Relaxed structures from a DFT study of interstitial C near the interface of Al2O3 on 4H-SiC(0001)

They can include metastable forms and reference structures, such as a clean host or a free molecule. Learned potentials proposed many of the starting structures, and made any amorphous part.

A periodic cell (Al50C76H4O81Si75, charge +1, net moment 1 μB), relaxed in r2SCAN:
286
Lattice="11.0974 0 0 -0.4268 11.0892 0 0.2194 0.2714 24.2736" pbc="T T T"
C 8.17 0.788 0.125
C 10.314 3.071 0.233
C 7.306 3.736 0.222
C 4.273 4.426 0.175
C 6.477 6.646 0.233
C 0.431 8.197 0.204
C 5.576 9.619 0.18
C 0.051 0.082 0.294
C 5.165 1.509 0.312
C 3.423 7.497 0.281
C 8.667 8.904 0.269
C 2.581 10.463 0.289
C 2.202 2.325 0.376
C 1.282 5.227 0.382
C 9.452 5.971 0.427
Si 6.475 0.257 0.804
Si 8.596 2.512 0.801
Si 5.599 3.262 0.846
Si 4.732 6.177 0.771
Si 6.882 8.392 0.796
Si 0.448 1.832 0.887
Si 7.723 5.441 0.909
Si 1.695 7.007 0.87
Si 3.916 9.195 0.903
Si 0.864 9.888 0.884
Si 8.992 10.675 0.858
Si 3.483 1.063 0.982
Si 2.628 4.046 1
Si 9.907 7.691 0.99
Si 10.696 4.734 1.061
C 6.461 0.295 2.723
C 8.591 2.52 2.729
C 4.728 6.222 2.708
C 6.898 8.437 2.715
C 3.465 1.058 2.824
C 0.483 1.803 2.779
C 5.594 3.268 2.75
C 2.61 4.024 2.845
C 7.725 5.47 2.792
C 1.742 6.966 2.776
C 9.874 7.704 2.843
C 3.883 9.2 2.775
C 0.906 9.923 2.774
C 9.016 10.667 2.754
C 10.709 4.741 2.888
Si 1.748 0.557 3.414
Si 9.86 1.303 3.393
Si 6.883 2.028 3.365
Si 3.905 2.79 3.432
Si 8.988 4.235 3.436
Si 6.011 4.996 3.389
Si 3.039 5.76 3.414
Si 8.153 7.204 3.409
Si 5.179 7.945 3.359
Si 2.179 8.691 3.41
Si 10.291 9.44 3.415
Si 7.308 10.162 3.375
Si 4.336 10.909 3.408
Si 0.903 3.512 3.46
Si 0.053 6.48 3.462
C 1.753 0.562 5.301
C 9.861 1.309 5.293
C 6.875 2.038 5.275
C 3.896 2.787 5.314
C 0.907 3.519 5.334
C 9 4.254 5.321
C 6.014 5.005 5.289
C 3.039 5.752 5.308
C 0.053 6.481 5.338
C 8.152 7.217 5.303
C 5.172 7.954 5.271
C 2.184 8.695 5.303
C 10.292 9.445 5.302
C 7.303 10.168 5.277
C 4.321 10.913 5.295
Si 6.454 0.313 5.907
Si 3.464 1.058 5.916
Si 0.472 1.791 5.926
Si 8.572 2.532 5.924
Si 5.606 3.28 5.917
Si 2.617 4.024 5.933
Si 10.715 4.753 5.943
Si 7.722 5.495 5.927
Si 4.746 6.239 5.927
Si 1.761 6.975 5.945
Si 9.861 7.719 5.928
Si 6.873 8.449 5.918
Si 3.896 9.186 5.917
Si 0.902 9.925 5.923
Si 9.006 10.671 5.913
C 6.444 0.316 7.795
C 3.461 1.066 7.799
C 0.475 1.794 7.807
C 8.568 2.54 7.816
C 5.607 3.291 7.807
C 2.616 4.028 7.819
C 10.718 4.759 7.825
C 7.731 5.506 7.813
C 4.747 6.243 7.822
C 1.76 6.973 7.832
C 9.863 7.725 7.808
C 6.869 8.455 7.811
C 3.891 9.194 7.814
C 0.904 9.921 7.806
C 9.005 10.676 7.799
Si 8.141 0.808 8.425
Si 5.176 1.563 8.411
Si 2.183 2.303 8.422
Si 10.285 3.026 8.423
Si 4.326 4.516 8.447
Si 9.437 6.007 8.445
Si 8.576 8.95 8.437
Si 2.605 10.43 8.428
Si 10.722 11.151 8.422
Si 7.304 3.798 8.457
Si 1.331 5.248 8.457
Si 6.457 6.73 8.462
Si 3.466 7.473 8.458
Si 0.472 8.198 8.451
Si 5.597 9.685 8.455
C 8.123 0.808 10.323
C 5.169 1.578 10.287
C 2.18 2.318 10.325
C 10.276 3.021 10.303
C 9.453 6.027 10.32
C 8.571 8.96 10.319
C 2.601 10.45 10.322
C 10.725 11.142 10.309
C 7.309 3.818 10.388
C 4.325 4.512 10.356
C 1.331 5.238 10.366
C 6.463 6.729 10.355
C 3.459 7.478 10.364
C 0.482 8.191 10.355
C 5.589 9.69 10.373
Si 3.458 1.097 10.876
Si 0.468 1.788 10.881
Si 8.567 2.533 10.857
Si 5.606 3.283 10.949
Si 2.615 4.029 10.948
Si 10.694 4.76 10.938
Si 3.874 9.212 10.948
Si 0.909 9.914 10.944
Si 8.999 10.677 10.893
Si 6.411 0.333 10.957
Si 7.785 5.566 11.039
Si 4.761 6.249 10.961
Si 1.756 6.95 10.97
Si 9.856 7.748 10.965
Si 6.873 8.45 11.002
H 0.491 1.737 12.36
O 8.489 2.466 12.525
O 10.596 4.71 12.525
H 4.725 6.218 12.456
O 9.082 10.759 12.533
O 6.199 0.467 12.61
O 3.533 1.206 12.551
O 5.581 3.154 12.644
O 2.754 4.024 12.638
O 1.851 6.903 12.643
O 9.745 7.928 12.627
O 6.917 8.323 12.606
O 3.736 9.367 12.594
O 0.915 9.736 12.598
O 8.01 5.724 12.675
Al 4.136 11.041 13.418
Al 6.986 2.345 13.633
Al 3.928 2.842 13.576
Al 9.363 4.145 13.64
Al 8.113 7.446 13.561
Al 2.022 8.511 13.646
Al 9.644 1.105 13.686
Al 10.14 9.47 13.684
Al 2.549 5.414 13.938
O 10.356 2.674 14.123
O 10.479 11.148 14.41
O 8.071 1.124 14.587
O 4.908 1.618 14.589
O 7.712 3.772 14.553
O 8.684 8.941 14.638
O 2.787 10.139 14.634
O 2.035 1.659 14.848
O 3.918 4.309 14.754
O 2.881 7.078 14.773
O 0.489 8.828 14.759
C 5.624 10.199 14.835
Al 1.09 11.019 14.86
O 1.262 4.55 14.974
O 9.733 5.237 15.05
O 5.421 9.028 15.047
Al 0.722 2.794 15.06
O 7.621 6.834 15.241
Al 7.918 5.136 15.7
Al 7.415 0.287 15.913
Al 0.1 5.461 15.979
Al 3.724 9.365 16.081
Al 8.135 8.385 16.238
Al 4.715 1.354 16.303
Al 4.396 4.365 16.446
Al 2.735 7.056 16.541
O 10.971 2.368 16.635
O 0.891 6.876 16.6
Al 0.329 8.614 16.585
O 0.596 10.666 16.611
O 6.416 1.464 16.833
O 6.185 4.389 16.755
O 2.222 8.822 16.843
O 4.382 7.853 17.014
O 7.448 10.086 16.982
O 3.675 10.93 16.954
O 4.032 2.733 17.172
O 9.688 8.462 17.156
O 8.822 5.019 17.313
O 3.158 5.435 17.278
Al 0.269 0.933 17.579
O 0.301 4.693 17.648
Al 6.861 3.007 17.708
Al 10.024 3.537 17.75
O 7.26 7.448 17.724
Al 1.927 10.391 17.844
O 8.529 2.572 18.071
O 1.927 1.052 18.32
Al 5.595 7.715 18.286
Al 8.607 6.445 18.363
Al 1.826 5.115 18.464
O 0.576 9.056 18.635
O 9.7 11.206 18.565
Al 3.281 2.12 18.655
Al 7.12 10.268 18.753
O 5.556 9.434 18.915
Al 9.903 9.047 18.997
O 10.639 2.589 19.228
O 2.343 3.527 19.249
O 2.72 9.952 19.316
Al 9.161 1.425 19.409
O 6.161 3.443 19.366
O 9.811 7.2 19.403
O 4.619 1.156 19.46
O 7.369 0.788 19.56
O 5.342 6.417 19.573
O 8.2 9.265 19.644
O 1.677 6.416 19.687
Al 4.317 10.435 19.671
O 8.114 5.484 19.774
Al 1.78 8.401 19.844
Al 6.461 5.09 19.993
Al 0.974 2.83 20.171
Al 5.932 2.017 20.461
O 3.372 8.106 20.622
Al 9.432 6.272 20.925
O 1.524 1.34 21.022
O 10.209 9.672 20.963
Al 4.411 6.88 21.125
O 9.626 1.14 21.203
O 0.648 4.186 21.204
Al 1.499 5.81 21.449
Al 8.521 9.168 21.439
O 4.513 10.313 21.434
O 1.37 9.106 21.518
Al 10.736 11.32 21.493
O 4.418 2.533 21.589
O 3.405 5.447 21.614
O 11.024 6.85 21.728
O 8.288 7.378 21.724
O 7.212 2.328 21.792
O 6.438 5.128 21.814
O 5.738 7.875 21.867
O 9.24 4.686 22.021
O 7.271 10.355 21.969
Al 2.979 1.424 22.136
Al 3.027 9.322 22.052
Al 8.27 0.935 22.393
Al 7.658 3.943 22.539
Al -0.001 8.522 22.531
Al 5.757 9.596 22.495
Al 3.94 4.046 22.623
Al 6.89 6.777 22.587
Al 10.826 4.211 22.76
O 2.763 10.948 23.036
O 0.404 0.373 23.142
O 3.518 8.01 23.118
O 9.366 9.152 23.127
O 2.598 2.812 23.168
O 1.215 5.26 23.228
H 5.363 1.772 23.492
H 9.721 6.293 23.613

A periodic cell (Al50C76H4O81Si75, charge -1, net moment 1 μB), relaxed in r2SCAN:
286
Lattice="11.0974 0 0 -0.4268 11.0892 0 0.2194 0.2714 24.2736" pbc="T T T"
C 8.168 0.78 0.127
C 10.318 3.061 0.219
C 7.311 3.732 0.212
C 4.276 4.42 0.167
C 6.473 6.642 0.228
C 0.426 8.192 0.198
C 5.568 9.614 0.178
C 0.047 0.074 0.298
C 5.167 1.505 0.311
C 3.419 7.498 0.284
C 8.661 8.898 0.272
C 2.579 10.459 0.283
C 2.205 2.317 0.368
C 1.283 5.217 0.363
C 9.452 5.966 0.418
Si 6.474 0.251 0.799
Si 8.6 2.506 0.789
Si 5.603 3.259 0.836
Si 4.73 6.175 0.763
Si 6.877 8.389 0.79
Si 0.451 1.825 0.88
Si 7.724 5.438 0.896
Si 1.691 7.002 0.857
Si 3.911 9.195 0.903
Si 0.864 9.882 0.878
Si 8.99 10.669 0.857
Si 3.483 1.058 0.977
Si 2.63 4.041 0.988
Si 10.697 4.727 1.039
Si 9.906 7.687 0.983
C 6.464 0.297 2.719
C 8.598 2.521 2.72
C 5.599 3.27 2.742
C 4.73 6.224 2.701
C 6.899 8.439 2.709
C 3.469 1.058 2.82
C 0.489 1.804 2.773
C 2.614 4.025 2.835
C 7.729 5.472 2.781
C 1.744 6.966 2.767
C 9.878 7.705 2.836
C 3.885 9.204 2.775
C 0.911 9.922 2.771
C 9.02 10.668 2.752
C 10.715 4.741 2.871
Si 1.753 0.558 3.411
Si 9.867 1.305 3.388
Si 6.89 2.032 3.355
Si 3.909 2.792 3.425
Si 8.995 4.239 3.423
Si 6.015 5 3.379
Si 3.042 5.761 3.407
Si 8.157 7.207 3.398
Si 5.18 7.95 3.354
Si 2.182 8.691 3.407
Si 10.297 9.441 3.411
Si 7.313 10.165 3.37
Si 4.34 10.912 3.407
Si 0.908 3.514 3.452
Si 0.057 6.479 3.454
C 1.761 0.568 5.298
C 9.874 1.317 5.284
C 6.886 2.05 5.26
C 3.903 2.794 5.306
C 0.914 3.524 5.327
C 9.011 4.264 5.306
C 6.021 5.016 5.275
C 3.044 5.757 5.299
C 0.061 6.487 5.329
C 8.16 7.227 5.287
C 5.178 7.965 5.262
C 2.19 8.701 5.299
C 10.302 9.452 5.295
C 7.313 10.179 5.266
C 4.329 10.923 5.291
Si 6.465 0.327 5.898
Si 3.471 1.065 5.917
Si 0.484 1.798 5.931
Si 8.586 2.543 5.913
Si 5.615 3.292 5.907
Si 2.622 4.03 5.932
Si 10.724 4.76 5.94
Si 7.731 5.506 5.913
Si 4.751 6.25 5.916
Si 1.768 6.982 5.944
Si 9.869 7.726 5.922
Si 6.882 8.461 5.906
Si 3.901 9.198 5.919
Si 0.912 9.932 5.928
Si 9.018 10.681 5.908
C 6.462 0.34 7.775
C 3.472 1.076 7.795
C 0.492 1.805 7.812
C 8.588 2.558 7.793
C 5.62 3.309 7.787
C 2.624 4.037 7.813
C 10.729 4.771 7.818
C 7.743 5.524 7.789
C 4.753 6.262 7.801
C 1.77 6.984 7.826
C 9.873 7.738 7.795
C 6.881 8.473 7.787
C 3.899 9.214 7.811
C 0.917 9.932 7.809
C 9.022 10.691 7.787
Si 8.163 0.832 8.412
Si 5.186 1.581 8.401
Si 2.204 2.311 8.441
Si 10.3 3.038 8.428
Si 7.325 3.815 8.438
Si 4.335 4.537 8.431
Si 9.446 6.021 8.439
Si 6.464 6.749 8.439
Si 8.586 8.968 8.428
Si 5.615 9.711 8.438
Si 10.737 11.161 8.436
Si 1.341 5.261 8.462
Si 3.475 7.492 8.46
Si 0.481 8.208 8.454
Si 2.613 10.45 8.453
C 8.162 0.846 10.292
C 5.188 1.608 10.262
C 2.214 2.327 10.347
C 10.298 3.034 10.304
C 7.339 3.845 10.342
C 4.337 4.543 10.32
C 9.459 6.041 10.306
C 6.468 6.759 10.313
C 0.483 8.194 10.345
C 8.581 8.984 10.3
C 5.618 9.736 10.326
C 10.744 11.151 10.32
C 1.342 5.253 10.366
C 3.469 7.507 10.36
C 2.607 10.474 10.355
Si 6.46 0.388 10.919
Si 3.506 1.119 10.946
Si 0.494 1.8 10.895
Si 8.583 2.563 10.88
Si 5.639 3.325 10.895
Si 10.698 4.775 10.942
Si 4.775 6.275 10.944
Si 3.914 9.248 10.944
Si 9.01 10.7 10.898
Si 2.639 4.05 10.95
Si 7.779 5.595 11.02
Si 1.765 6.97 10.98
Si 9.848 7.76 10.963
Si 6.875 8.482 10.973
Si 0.91 9.901 10.984
H 0.534 1.749 12.368
H 4.758 6.238 12.432
O 6.325 0.578 12.548
O 8.492 2.516 12.537
O 10.566 4.717 12.523
O 9.062 10.774 12.53
O 3.692 1.237 12.623
O 5.649 3.287 12.553
O 2.794 4.054 12.628
O 7.94 5.782 12.638
O 1.822 6.896 12.643
O 9.688 7.925 12.609
O 6.88 8.354 12.566
O 3.904 9.431 12.552
O 0.839 9.637 12.616
Al 4.378 10.956 13.35
Al 4.121 2.993 13.549
Al 8.033 7.462 13.556
Al 9.64 1.061 13.741
Al 6.945 2.356 13.725
Al 9.389 4.074 13.665
Al 10.088 9.413 13.719
Al 1.792 8.394 13.806
Al 2.524 5.395 13.982
O 10.412 2.624 14.098
O 10.502 11.082 14.398
O 5.262 2.101 14.643
O 7.753 3.799 14.553
O 8.59 8.959 14.622
O 2.512 9.935 14.631
O 8.12 1.159 14.654
O 3.937 4.42 14.725
O 2.736 7.022 14.822
O 0.255 8.562 14.802
O 2.034 1.643 14.937
Al 1.094 11.049 14.918
O 1.251 4.513 15.002
O 9.762 5.205 15.047
C 5.325 10.589 15.025
Al 0.725 2.77 15.106
O 7.611 6.819 15.235
O 5.254 9.249 15.384
Al 7.949 5.14 15.707
Al 7.331 0.239 15.883
Al 0.094 5.425 16.025
Al 3.643 9.411 16.04
Al 4.873 1.193 16.146
Al 8.039 8.407 16.226
Al 4.43 4.291 16.414
O 10.895 2.325 16.639
Al 2.722 7.014 16.601
Al 0.275 8.53 16.628
O 0.511 10.622 16.63
O 0.875 6.804 16.738
O 6.217 4.391 16.779
O 2.162 8.788 16.872
O 6.469 1.431 16.977
O 7.49 10.09 16.99
O 3.463 10.99 16.984
O 4.087 2.636 17.06
O 4.269 7.734 17.139
O 9.613 8.368 17.185
O 8.885 5.057 17.313
O 3.156 5.331 17.252
Al 0.207 0.899 17.596
Al 6.841 2.991 17.727
O 0.328 4.601 17.674
O 7.222 7.439 17.723
Al 10.014 3.519 17.785
Al 1.884 10.373 17.837
O 8.512 2.632 18.189
Al 8.633 6.507 18.328
Al 5.561 7.702 18.268
O 1.842 1.036 18.36
Al 1.861 5.046 18.445
Al 3.3 2.029 18.5
O 9.651 11.168 18.605
O 0.521 9.037 18.657
Al 7.097 10.276 18.727
O 5.532 9.435 18.899
Al 9.853 9.062 19.001
O 10.658 2.526 19.24
O 2.407 3.455 19.211
O 2.674 9.929 19.333
Al 9.14 1.421 19.443
O 6.146 3.438 19.392
O 9.803 7.227 19.441
O 4.594 1.135 19.468
O 7.355 0.773 19.621
O 5.35 6.403 19.587
Al 4.281 10.424 19.636
O 1.683 6.36 19.675
O 8.153 9.262 19.664
O 8.124 5.506 19.75
Al 1.754 8.375 19.823
Al 6.478 5.085 19.97
Al 1.038 2.757 20.112
Al 5.932 1.987 20.44
O 3.333 8.065 20.637
Al 9.421 6.261 20.912
O 1.532 1.297 21.045
O 10.184 9.66 20.988
Al 4.409 6.853 21.087
O 9.622 1.129 21.233
O 0.697 4.117 21.182
Al 1.507 5.768 21.417
Al 8.496 9.153 21.44
O 4.49 10.284 21.415
O 1.348 9.095 21.516
Al 10.734 11.306 21.498
O 4.441 2.506 21.612
O 3.416 5.425 21.616
O 11.027 6.815 21.728
O 8.286 7.361 21.745
O 7.209 2.315 21.807
O 6.458 5.115 21.808
O 5.717 7.853 21.87
O 9.258 4.654 22.004
Al 3.009 9.302 22.028
O 7.255 10.334 21.999
Al 3.001 1.405 22.115
Al 8.253 0.918 22.39
Al 7.668 3.928 22.521
Al -0.019 8.502 22.51
Al 5.728 9.577 22.484
Al 3.952 4.022 22.609
Al 6.876 6.759 22.578
Al 10.85 4.162 22.719
O 2.767 10.935 23.038
O 3.515 8.031 23.132
O 9.354 9.137 23.137
O 0.396 0.355 23.151
O 2.61 2.789 23.166
O 1.222 5.23 23.211
H 5.363 1.768 23.491
H 9.725 6.283 23.604

A periodic cell (Al50C76H4O81Si75, charge +2), relaxed in r2SCAN:
286
Lattice="11.0974 0 0 -0.4268 11.0892 0 0.2194 0.2714 24.2736" pbc="T T T"
C 8.164 0.781 0.121
C 10.312 3.065 0.222
C 7.301 3.731 0.211
C 4.266 4.423 0.175
C 6.474 6.64 0.221
C 0.426 8.191 0.208
C 5.574 9.613 0.179
C 0.044 0.073 0.293
C 5.16 1.501 0.315
C 3.418 7.497 0.277
C 8.664 8.895 0.255
C 2.575 10.46 0.288
C 2.195 2.321 0.386
C 1.28 5.22 0.38
C 9.447 5.963 0.425
Si 6.471 0.25 0.801
Si 8.593 2.505 0.788
Si 5.594 3.255 0.837
Si 4.728 6.175 0.76
Si 6.879 8.385 0.787
Si 8.986 10.666 0.849
Si 0.442 1.824 0.885
Si 7.719 5.434 0.899
Si 1.692 7 0.866
Si 3.912 9.192 0.898
Si 0.86 9.881 0.883
Si 3.478 1.057 0.982
Si 2.624 4.04 1.006
Si 9.902 7.683 0.985
Si 10.692 4.725 1.052
C 6.458 0.285 2.727
C 8.589 2.509 2.727
C 5.592 3.257 2.749
C 4.726 6.213 2.707
C 6.896 8.426 2.715
C 3.462 1.047 2.828
C 0.478 1.79 2.782
C 7.722 5.458 2.79
C 1.741 6.955 2.777
C 9.87 7.694 2.843
C 3.88 9.191 2.777
C 0.903 9.913 2.778
C 9.011 10.654 2.755
C 2.608 4.013 2.853
C 10.707 4.728 2.885
Si 1.745 0.546 3.414
Si 9.857 1.29 3.39
Si 6.881 2.018 3.359
Si 3.904 2.778 3.432
Si 8.986 4.222 3.429
Si 6.008 4.984 3.382
Si 3.038 5.748 3.412
Si 8.15 7.191 3.401
Si 5.176 7.935 3.352
Si 2.176 8.68 3.405
Si 10.289 9.429 3.413
Si 7.306 10.15 3.371
Si 4.333 10.899 3.407
Si 0.9 3.499 3.458
Si 0.051 6.466 3.456
C 1.753 0.548 5.308
C 9.862 1.293 5.299
C 6.875 2.024 5.276
C 3.897 2.77 5.321
C 0.906 3.5 5.339
C 9 4.236 5.322
C 6.014 4.988 5.291
C 3.04 5.734 5.313
C 0.051 6.463 5.338
C 8.152 7.201 5.305
C 5.171 7.94 5.276
C 2.179 8.68 5.304
C 10.291 9.431 5.308
C 7.303 10.153 5.285
C 4.319 10.899 5.301
Si 6.453 0.303 5.902
Si 3.463 1.042 5.923
Si 0.475 1.774 5.934
Si 8.572 2.514 5.923
Si 5.606 3.263 5.917
Si 2.616 4.003 5.935
Si 10.715 4.733 5.94
Si 7.722 5.475 5.917
Si 4.746 6.22 5.918
Si 1.76 6.957 5.937
Si 9.863 7.702 5.919
Si 6.873 8.432 5.906
Si 3.888 9.173 5.908
Si 0.903 9.913 5.926
Si 9.007 10.658 5.912
C 6.445 0.305 7.8
C 3.463 1.046 7.816
C 0.479 1.773 7.825
C 8.569 2.517 7.821
C 5.612 3.271 7.817
C 2.617 4 7.828
C 10.719 4.732 7.828
C 7.737 5.482 7.816
C 4.748 6.221 7.827
C 1.761 6.949 7.827
C 9.868 7.703 7.81
C 6.872 8.435 7.83
C 3.88 9.175 7.815
C 0.906 9.907 7.819
C 9.006 10.662 7.814
Si 8.14 0.793 8.443
Si 5.172 1.546 8.428
Si 10.283 2.997 8.432
Si 4.324 4.489 8.445
Si 9.446 5.98 8.438
Si 6.457 6.689 8.433
Si 3.46 7.449 8.449
Si 0.483 8.179 8.444
Si 8.6 8.938 8.411
Si 5.575 9.684 8.409
Si 2.603 10.419 8.449
Si 10.724 11.136 8.441
Si 2.188 2.277 8.451
Si 7.312 3.772 8.461
Si 1.334 5.223 8.454
C 5.175 1.559 10.31
C 10.268 2.98 10.312
C 9.468 5.994 10.314
C 0.488 8.169 10.338
C 8.592 8.939 10.347
C 5.566 9.674 10.343
C 10.72 11.118 10.337
C 8.116 0.786 10.354
C 2.192 2.283 10.373
C 7.324 3.805 10.394
C 4.329 4.488 10.353
C 1.336 5.209 10.361
C 6.473 6.697 10.393
C 3.454 7.447 10.357
C 2.604 10.431 10.364
Si 6.869 8.45 10.637
Si 0.468 1.767 10.916
Si 8.559 2.51 10.914
Si 5.623 3.271 10.947
Si 10.71 4.71 10.924
Si 4.736 6.214 10.95
Si 8.998 10.679 10.94
Si 6.401 0.316 10.987
Si 3.483 1.075 10.968
Si 2.618 4.006 10.965
Si 1.745 6.92 10.973
Si 9.891 7.693 10.958
Si 3.851 9.17 10.951
Si 0.901 9.885 10.959
Si 7.829 5.526 11.055
H 0.46 1.729 12.397
H 4.739 6.211 12.448
O 10.618 4.622 12.504
O 6.169 0.294 12.611
O 3.63 1.169 12.648
O 8.445 2.458 12.587
O 5.615 3.205 12.624
O 2.765 4.03 12.649
O 1.819 6.881 12.637
O 9.835 7.844 12.611
O 3.779 9.262 12.605
O 0.868 9.686 12.605
O 9.039 10.711 12.582
O 8.094 5.668 12.696
O 6.597 8.32 12.858
Al 4.214 10.854 13.491
Al 3.991 2.908 13.587
Al 9.358 4.17 13.649
C 5.845 8.018 13.669
Al 1.98 8.48 13.709
Al 10.198 9.463 13.687
Al 9.563 1.103 13.773
Al 6.909 2.403 13.792
Al 8.82 6.96 13.916
Al 2.505 5.427 13.96
O 10.292 2.701 14.213
O 10.479 11.159 14.407
O 7.949 1.051 14.618
O 7.768 3.825 14.633
O 8.829 8.702 14.632
O 2.713 10.158 14.587
O 5.141 1.964 14.654
O 9.858 5.674 14.745
O 2.843 7.085 14.744
O 3.903 4.398 14.759
O 0.473 8.784 14.791
O 2.045 1.717 14.872
Al 1.099 11.087 14.894
O 1.209 4.58 15.001
Al 0.711 2.828 15.095
O 5.155 10.457 15.123
O 7.561 6.755 15.274
Al 6.664 11.2 15.793
Al 7.617 5.092 15.863
Al 0.07 5.578 15.984
Al 3.829 9.616 16.076
Al 8.122 8.364 16.249
Al 4.715 1.399 16.264
Al 4.365 4.399 16.458
Al 2.825 7.18 16.509
Al 0.363 8.644 16.633
O 0.574 10.696 16.621
O 10.967 2.391 16.651
O 0.962 6.922 16.657
O 6.19 4.363 16.804
O 4.527 8 16.835
O 2.31 8.904 16.842
O 6.379 1.379 16.905
O 7.371 10 16.86
O 3.464 11.13 17.009
O 8.968 5.105 17.126
O 4.033 2.782 17.164
O 9.684 8.421 17.174
O 3.223 5.548 17.286
Al 0.224 0.953 17.6
O 0.312 4.735 17.633
O 7.285 7.413 17.708
Al 6.812 2.886 17.785
Al 10.046 3.567 17.751
Al 1.921 10.457 17.86
O 8.517 2.684 18.101
Al 5.626 7.782 18.226
Al 8.706 6.483 18.301
O 1.845 1.099 18.385
Al 1.843 5.186 18.43
O 9.62 11.225 18.53
Al 3.262 2.125 18.617
O 0.577 9.082 18.61
Al 7.143 10.313 18.674
O 5.552 9.496 18.869
Al 9.901 9.063 19.013
O 10.638 2.598 19.219
O 2.352 3.569 19.206
O 2.702 10.002 19.344
Al 9.137 1.469 19.408
O 6.127 3.465 19.388
O 9.849 7.22 19.415
O 7.38 0.821 19.507
O 4.598 1.193 19.482
O 5.369 6.463 19.521
O 8.176 9.268 19.599
O 8.172 5.458 19.665
O 1.68 6.454 19.687
Al 4.315 10.468 19.679
Al 1.784 8.424 19.834
Al 6.501 5.131 19.94
Al 0.996 2.843 20.131
Al 5.857 2.075 20.512
O 3.387 8.136 20.599
Al 9.44 6.262 20.905
O 10.19 9.7 20.926
O 1.502 1.365 21.04
Al 4.423 6.893 21.072
O 9.608 1.167 21.201
O 0.662 4.193 21.184
Al 1.5 5.822 21.437
Al 8.505 9.168 21.404
O 4.513 10.332 21.44
Al 11.141 0.256 21.49
O 1.358 9.087 21.515
O 4.387 2.559 21.614
O 3.412 5.472 21.599
O 11.015 6.837 21.74
O 8.277 7.371 21.675
O 7.183 2.329 21.796
O 6.474 5.151 21.765
O 5.731 7.879 21.858
O 9.243 4.678 21.999
Al 3.02 9.331 22.042
O 7.267 10.356 21.955
Al 2.95 1.434 22.145
Al 8.252 0.936 22.383
Al 7.655 3.949 22.521
Al -0.005 8.507 22.537
Al 5.752 9.598 22.488
Al 3.903 4.069 22.627
Al 6.89 6.783 22.567
Al 10.836 4.203 22.738
O 2.745 10.954 23.037
O 0.383 0.341 23.141
O 3.512 8.032 23.12
O 9.357 9.124 23.108
O 2.574 2.819 23.182
O 1.228 5.251 23.223
H 5.352 1.762 23.495
H 9.719 6.282 23.61
